First-principles data

A neutral In interstitial in MgInBi (F-43m) (24-atom cell) was studied in PBEsol, where its calculated gap between filled and empty levels equals 0.000 eV. Within r2SCAN+rVV10, the RuPdZnGa(110) surface (#216) (6.4-Å-thick slab) is found to have a surface energy of 2.04 J/m². Hf$_{3}$Ti$_{2}$S$_{10}$ (#12) was studied in rVV10, where its hole mass (harmonic mean over directions) equals 0.639 m_e. Within HSE06, the MoNiP(010) surface (#62) (10.9-Å-thick slab) is found to have a calculated band gap of 0.00 eV. Measurements on bulk MoNiP (Fe2P type, P-62m) find a band gap of 0 eV (a metal, no gap). Within MACE-MPA-0 (machine-learned potential), SrAuSbTe$_{3}$ (#11) is found to have a bulk modulus of 25 GPa. Within mBEEF, Rb2WClI5 (I4mm) is found to have a calculated band gap of 0.00 eV. Within r2SCAN, the (101) surface of LaPd4Sn2 (I4/mcm) (14.6 Å film) is found to have a density of states within about 0.2 eV of the Fermi level of 0.493 states/eV per atom. Within r2SCAN, Rh$_{2}$Pd$_{3}$ (#166) is found to have a volume of 14.4 Å³ per atom.